Calculated properties

| Compound | Symmetry | System | Functional | Result |
|---|---|---|---|---|
| PbSnS2 | R-3m | (10-10) surface, 7.3 Å film | PBE | mean distance to the nearest neighbour 2.689 Å; distance between the film's outermost nuclei 6.467 Å; shortest distance between two atoms 2.626 Å |
| MoRu(11$\bar{2}$0) | P$\bar{6}$m2 | film thickness 8.3 Å | PBE | mean distance to the nearest neighbour 2.594 Å; distance between the film's outermost nuclei 6.661 Å; shortest distance between two atoms 2.556 Å |
| ZrTiSi2 | Pmn21 | (100) surface, 5.5 Å film | PBEsol | mean distance to the nearest neighbour 2.485 Å; distance between the film's outermost nuclei 3.886 Å; shortest distance between two atoms 2.383 Å |
| O$_4$TiW(100) | I$\bar{4}$m2 | film thickness 3.9 Å | LDA | mean distance to the nearest neighbour 1.848 Å; distance between the film's outermost nuclei 2.910 Å; shortest distance between two atoms 1.776 Å |
| orthorhombic MgN$_2$Si(100) | Pna2$_1$ | film thickness 13.2 Å | PBEsol | mean distance to the nearest neighbour 1.791 Å; distance between the film's outermost nuclei 11.62 Å; shortest distance between two atoms 1.645 Å |
| NaBi | - | (110) film, about 14 Å thick ({100} on the underlying cubic axes), with Li for the outermost Na | PBEsol | mean distance to the nearest neighbour 3.183 Å; height between the outermost atoms 11.78 Å; distance from a replaced site to the nearest atom of the rest of the film 3.075 Å |
| příbramite (CuSbSe$_2$) | - | (010) slab, film thickness 10.1 Å | PBE | mean distance to the nearest neighbour 2.439 Å; distance between the film's outermost nuclei 8.278 Å; shortest distance between two atoms 2.363 Å |
| Mo$_3$N$_4$Ta(10$\bar{1}$0) | P$\bar{3}$m1 | film thickness 4.9 Å | PBEsol | mean distance to the nearest neighbour 2.064 Å; distance between the film's outermost nuclei 3.762 Å; shortest distance between two atoms 2.014 Å |
| CIn$_2$O(11$\bar{2}$0) | R3m | film thickness 5.5 Å | PBE | mean distance to the nearest neighbour 2.140 Å; distance between the film's outermost nuclei 4.224 Å; shortest distance between two atoms 2.092 Å |
| anatase O$_2$Ti(100) | I4$_1$/amd | film thickness 5.7 Å | PBEsol | mean distance to the nearest neighbour 1.856 Å; distance between the film's outermost nuclei 4.394 Å; shortest distance between two atoms 1.788 Å |
| Cd$_2$O$_8$Sn$_3$(100) | C2/m | film thickness 10.6 Å | r²SCAN | mean distance to the nearest neighbour 2.074 Å; distance between the film's outermost nuclei 8.395 Å; shortest distance between two atoms 2.039 Å |
| wolframite-type O$_4$ScTa(001) | P2/c | film thickness 10.3 Å | PBE | mean distance to the nearest neighbour 1.942 Å; distance between the film's outermost nuclei 9.413 Å; shortest distance between two atoms 1.849 Å |
| AlBNP(11$\bar{2}$0) | P3m1 | film thickness 6.3 Å | PBE | mean distance to the nearest neighbour 1.698 Å; distance between the film's outermost nuclei 5.298 Å; shortest distance between two atoms 1.416 Å |
| CGePb$_2$(10$\bar{1}$0) | P6$_3$mc | film thickness 10.7 Å | PBE | mean distance to the nearest neighbour 2.435 Å; distance between the film's outermost nuclei 9.325 Å; shortest distance between two atoms 2.195 Å |
| ordered In$_{0.5}$Al$_{0.5}$As$_{0.5}$Sb$_{0.5}$(11$\bar{2}$0) | R3m | film thickness 8.8 Å | PBE | mean distance to the nearest neighbour 2.569 Å; distance between the film's outermost nuclei 7.236 Å; shortest distance between two atoms 2.447 Å |
| PtSe$_2$Te$_2$V | Cm | nanosheet, 1 layer thick | PBE+D3(BJ) | mean distance to the nearest neighbour 2.521 Å; height between the outermost atoms 3.416 Å; lattice constant a 3.637 Å; lattice constant b 6.096 Å |
| Cu$_3$Ni$_2$(001) | C2/m | film thickness 5.3 Å | PBEsol | mean distance to the nearest neighbour 2.406 Å; distance between the film's outermost nuclei 4.062 Å; shortest distance between two atoms 2.404 Å |
| P$_2$Pd$_2$Sr(100) | I4/mmm | film thickness 8.4 Å | r²SCAN | mean distance to the nearest neighbour 2.481 Å; distance between the film's outermost nuclei 6.471 Å; shortest distance between two atoms 2.175 Å |
| TiSeTe | P3m1 | sheet, 5 layers | PBE+D3(BJ) | mean distance to the nearest neighbour 2.608 Å; height between the outermost atoms 28.28 Å; mean spacing of the layers 6.241 Å |
| hcp Ni | P63/mmc | (10-10) surface, 8.5 Å film | PBEsol | mean distance to the nearest neighbour 2.398 Å; distance between the film's outermost nuclei 6.817 Å; shortest distance between two atoms 2.374 Å |
| T′-neodymium cuprate | I4/mmm, No. 139 | (100)-oriented surface, t_film = 3.9 Å | PBE | mean distance to the nearest neighbour 2.095 Å; distance between the film's outermost nuclei 2.131 Å; shortest distance between two atoms 1.978 Å |
| CuGaO$_2$(100) | Pna2$_1$ | film thickness 10.7 Å | PBEsol | mean distance to the nearest neighbour 1.857 Å; distance between the film's outermost nuclei 8.873 Å; shortest distance between two atoms 1.801 Å |
| In2GaP3 | Imm2 | (100) surface, 6.0 Å film | LDA | mean distance to the nearest neighbour 2.390 Å; distance between the film's outermost nuclei 4.516 Å; shortest distance between two atoms 2.296 Å |
| AlB2-type B$_2$Hf(11$\bar{2}$0) | - | film thickness 9.4 Å | r²SCAN | mean distance to the nearest neighbour 2.007 Å; distance between the film's outermost nuclei 7.959 Å; shortest distance between two atoms 1.729 Å |